r²SCAN+rVV10 gives BaBe2(BO3)F3 in P6322 an incompressibility of 81 GPa.
r2SCAN predicts that SrMn$_{2}$Co$_{2}$Al$_{2}$Ge$_{2}$ in P4mm has an incompressibility of 75 GPa.
r2SCAN gives Ta$_{3}$Mo$_{12}$Co in Pm$\bar{3}$m an incompressibility of 252 GPa.
r2SCAN predicts that rock-salt TaC has an incompressibility of 341 GPa. Experiment gives it a bulk modulus of 330 GPa.